Calculated properties

crystal; space group; case; method; remark; result; observed
hexagonal ordered Sn0.5Ge0.5; P-6m2; -; DFT (PBEsol); -; D(E) averaged from about 0.2 eV below to about 0.2 eV above EF 0.058 states/eV per atom; -
NiSi2P3; -; (010) slab, thickness t ≈ 11 Å (ordered-cell indices), Sb substitution at the outermost P sites; DFT (PBEsol); -; D(E) averaged from about 0.2 eV below to about 0.2 eV above EF 0.432 states/eV per atom; -
epsilon-Ag3Sn; Pmmn; (100) surface, 7.2 Å film; DFT (PBE); -; D(E) averaged from about 0.2 eV below to about 0.2 eV above EF 0.304 states/eV per atom; -
cubic Rb2SbCl6(111) surface; Fm-3m; t_film = 5.8 Å; r2SCAN+rVV10; -; D(E) averaged from about 0.2 eV below to about 0.2 eV above EF 0.371 states/eV per atom; -
orthorhombic NbWS4; Pmma; 2D sheet, 2-layer-thick film; PBE+D3(BJ); -; D(E) averaged from about 0.2 eV below to about 0.2 eV above EF 0.467 states/eV per atom; -
tetragonal CsFe2As2(101) surface; I4/mmm; t_film = 3.6 Å; DFT (PBE); -; "D(E) averaged from about 0.2 eV below to about 0.2 eV above EF 0.679 states/eV per atom; degree of spin polarisation around EF -69.29 %; maximum local spin moment 2.128 μ_B"; -
tetragonal PtAu; P4/mmm; -; optB88-vdW; -; "D(E) averaged from about 0.2 eV below to about 0.2 eV above EF 0.796 states/eV per atom; mean magnitude of the group velocity on the Fermi surface 4.877 10⁵ m/s"; -
L12 PtFe3(111) surface; Pm-3m; t_film = 4.3 Å; DFT (PBE); -; "D(E) averaged from about 0.2 eV below to about 0.2 eV above EF 1.268 states/eV per atom; degree of spin polarisation around EF -62.74 %; maximum local spin moment 2.899 μ_B"; -
tetragonal CoPdNi; I4mm; -; DFT (PBEsol); -; "D(E) averaged from about 0.2 eV below to about 0.2 eV above EF 1.064 states/eV per atom; mean magnitude of the group velocity on the Fermi surface 3.117 10⁵ m/s; degree of spin polarisation around EF -68.94 %; arithmetic mean of the Voigt and Reuss shear moduli 98.17 GPa; Hill-averaged Young's modulus 256.0 GPa; elastic stiffness c11 380.8 GPa"; -
pyrite-type rhodium ditelluride(001) surface; -; t_film = 12.9 Å; DFT (r2SCAN); -; D(E) averaged from about 0.2 eV below to about 0.2 eV above EF 0.465 states/eV per atom; -
Be3Mn; Pm-3m; (111) surface, 9.3 Å film; DFT-LDA; -; "D(E) averaged from about 0.2 eV below to about 0.2 eV above EF 0.513 states/eV per atom; degree of spin polarisation around EF 0.46 %; maximum local spin moment 0.050 μ_B"; -
monoclinic TiGeSi(001) surface; C2/c; t_film = 8.7 Å; DFT (PBE); -; D(E) averaged from about 0.2 eV below to about 0.2 eV above EF 0.742 states/eV per atom; -
BeAlB; F-43m; (110) surface, 7.0 Å film; DFT (PBEsol); -; D(E) averaged from about 0.2 eV below to about 0.2 eV above EF 0.074 states/eV per atom; -
B33 ZrNi; Cmcm; (001) surface, 12.2 Å film; DFT (r2SCAN); -; D(E) averaged from about 0.2 eV below to about 0.2 eV above EF 0.761 states/eV per atom; -
hexagonal FeBC(10-10) surface; P6_3mc; t_film = 9.4 Å; DFT (PBE); -; "D(E) averaged from about 0.2 eV below to about 0.2 eV above EF 0.479 states/eV per atom; degree of spin polarisation around EF -44.18 %; maximum local spin moment 2.649 μ_B"; -
TiVGe2Si2; F222; (110) surface, 6.3 Å film; DFT (PBE); -; D(E) averaged from about 0.2 eV below to about 0.2 eV above EF 0.631 states/eV per atom; -
orthorhombic PdNiSi2(010) surface; Pmc2_1; t_film = 11.9 Å; DFT (r2SCAN); -; D(E) averaged from about 0.2 eV below to about 0.2 eV above EF 0.432 states/eV per atom; -
L12 Pt3Mn; -; -; DFT (PBE); -; "D(E) averaged from about 0.2 eV below to about 0.2 eV above EF 0.811 states/eV per atom; degree of spin polarisation around EF 21.61 %; maximum local spin moment 3.807 μ_B"; ordered moment = 3.6 μB (for Mn)
CoPd; -; (11-20) slab, approximately 8 Å thick, with Pt on the outermost Pd sites; DFT (PBEsol); -; "D(E) averaged from about 0.2 eV below to about 0.2 eV above EF 1.304 states/eV per atom; degree of spin polarisation around EF -82.28 %; maximum local spin moment 1.990 μ_B"; -
petříčekite (copper diselenide); -; (010) surface plane, t_film = 15.3 Å; DFT (PBE); -; D(E) averaged from about 0.2 eV below to about 0.2 eV above EF 0.524 states/eV per atom; -
trigonal In2GaSeS3; P3m1; 2D sheet, 1 ML; r2SCAN+rVV10; -; D(E) averaged from about 0.2 eV below to about 0.2 eV above EF 0.421 states/eV per atom; -
orthorhombic CoCuGe2(100) surface; Pmn2_1; t_film = 3.5 Å; vdW-DF2; -; D(E) averaged from about 0.2 eV below to about 0.2 eV above EF 0.982 states/eV per atom; -
hexagonal Ti3AgS3(0001) surface; P6_3/mmc; t_film = 8.9 Å; DFT (PBEsol); -; D(E) averaged from about 0.2 eV below to about 0.2 eV above EF 0.794 states/eV per atom; -
monoclinic HfNbS4; P2/m; 2D sheet, 2-layer-thick film; PBE+D3(BJ); doubtful; D(E) averaged from about 0.2 eV below to about 0.2 eV above EF 0.407 states/eV per atom; -